PET-MAD-S 1.6 (machine-learned potential) gives Ta3TiC3 (R3m, no. 160) a lowest optical phonon at the zone centre (negative if imaginary) of 75.35 cm⁻¹.
MACE-MPA-0 (machine-learned potential) predicts that a La-for-Ba substitution (site 1 of 2) in NbBaO3 (P6_3/mmc, no. 194) (1 in 6) has a substitution energy of -0.07 eV.
GGA-PBE predicts that a neutral S-on-Mo antisite in SnMo2NbS8 (P-6m2, no. 187) (36-atom cell, from the pure elements) (remark: doubtful: it includes the strain energy of another functional's geometry) has a formation energy of 5.90 eV.
GGA-PBEsol gives the wurtzite SiC (10-10) surface (10.7 Å film, hydrogen-capped) an electron affinity of 2.36 eV.
HSE predicts that the (11-20) surface of AuCrS2 (R-3m) (7.1 Å film) has a calculated band gap of 1.35 eV.
GGA-PBE gives a (110) film of AlAs (about 10 Å thick, with P for the outermost As) an electron affinity of 4.58 eV.
LDA predicts that a (11-20) surface slab of ZnCd (about 9 Å thick, with In for the outermost Cd) (remark: doubtful) has a work function of 4.35 eV.
rev-vdW-DF2 gives the neutral B vacancy (site 1 of 2) in BN (P-6m2, no. 187) (48-atom cell, N-rich) a formation energy of 7.30 eV.
GGA-PBEsol gives Ir3LaGe2 (P6/mmm, no. 191) a density of states within about 0.4 eV of the Fermi level of 0.337 states/eV per atom.
GGA-PBEsol predicts that a Ta-for-Os substitution in rutile-type OsO2 (1 in 8) has a density of states within about 0.4 eV of the Fermi level of 0.541 states/eV per atom.
PBE+D2 predicts that the (110) surface of inverse Heusler Mn2CoAl (F-43m) (8.0 Å film) (remark: doubtful: it includes the strain energy of another functional's geometry) has a surface energy of 3.29 J/m².
GGA-PBEsol gives Sn3Eu (P4/mmm, no. 123) a density of states within about 0.4 eV of the Fermi level of 0.893 states/eV per atom and a largest spin moment on one atom of 6.723 μB.
GGA-PBEsol gives a N-for-O substitution (next to 3 Cd and 3 Mg) in CdMg2O3 (P-3m1, no. 164) (1 in 12) a substitution energy of 5.06 eV.
LDA predicts that a P-for-C substitution in zinc-blende GeC (25% P) has a calculated gap between filled and empty levels of 0.000 eV.
GGA-PBEsol predicts that the Cu4Ni (10-11) surface (R-3m, no. 166) (8.6 Å film) has a work function of 4.69 eV.
GGA-PBE predicts that the (010) surface of Cu2SnS3 (Cc) (5.7 Å film) (remark: doubtful) has a work function of 4.81 eV.
GGA-PBE predicts that the W3NbC4 (100) surface (Imm2, no. 44) (4.4 Å film) has a calculated band gap of 0.00 eV.
PET-MAD-S 1.6 (machine-learned potential) gives HgCdCs2F6 (Fm-3m, no. 225) a formation energy of -2.49 eV per atom.
GGA-PBE predicts that the (100) surface of Pb2SSe (P4/nmm) (8.6 Å film) has an ionization energy of 4.52 eV.
GGA-PBE gives the neutral Cs vacancy in Os2CsO6 (I4_1/amd, no. 141) (36-atom cell, from the pure elements) (remark: doubtful: it includes the strain energy of another functional's geometry) a formation energy of 3.93 eV.
PBE+D3(BJ) gives the 2H-GaP (10-10) surface (6.7 Å film) (remark: doubtful: it includes the strain energy of another functional's geometry) a surface energy of 0.87 J/m². As measured, GaP (zinc-blende, F-43m) has a surface energy of 1.9 J/m² ((110) face).
GGA-PBE gives a neutral Nb-on-Al antisite (site 1 of 6) in Al12NbTa2Ti (Pmmm, no. 47) (32-atom cell) a mean outward shift of the defect site's first shell of neighbours of 0.020 Å and a largest shift of a host atom of 0.067 Å.
rev-vdW-DF2 gives the FeB-type TiSi (100) surface (16.3 Å film) (remark: doubtful: it includes the strain energy of another functional's geometry) a surface energy of 2.58 J/m².
MACE-MPA-0 (machine-learned potential) gives the Li2CN2 (100) surface (I4/mmm, no. 139) (7.4 Å film) a surface energy of 0.49 J/m².
r²SCAN predicts that a C-for-N substitution (site 5 of 8) in GeSi5N8 (Pm, no. 6) (6.25% C) has a lattice constant a of 7.696 Å, a lattice constant b of 2.952 Å, a lattice constant c of 7.728 Å, a mean distance from the doped site to its 3 nearest neighbours of 1.806 Å and a change in volume per atom of 1.330 %.
LDA gives Co3Rh2Ru (P3m1, no. 156) a density of states within about 0.4 eV of the Fermi level of 1.203 states/eV per atom, a spin polarisation near the Fermi level of -15.19 % and a largest spin moment on one atom of 1.800 μB.
PBE+D3(BJ) gives a free-standing 2D crystal of BiSbTe3 (P2_1/m, no. 11) (2 layers) a cleavage energy of 0.45 J/m².
vdW-DF2 predicts that the IrTiO4 (100) surface (I-4m2, no. 119) (7.7 Å film) has a work function of 6.27 eV.
PBE+D3(BJ) predicts that a free-standing 2D crystal of vulcanite (CuTe) (3 layers) has a density of states within about 0.2 eV of the Fermi level of 0.366 states/eV per atom.
LDA predicts that the Ge5C (11-20) surface (P3m1, no. 156) (3.8 Å film) (remark: doubtful: it includes the strain energy of another functional's geometry) has a surface energy of 0.65 J/m².
r²SCAN gives Ga3BP4 (P-43m) (remark: doubtful: it includes the strain energy of another functional's geometry) an energy of mixing from GaP and BP in the F-43m structure of 145.3 meV/atom.
RPBE predicts that the (100) surface of GeSiO4 (Cmmm) (15.3 Å film) has an ionization energy of 7.82 eV.